Computed values

Calculations on the (010) surface of Nb2VS4 (Pnnm) with r2SCAN yield a surface energy of 1.12 J/m2.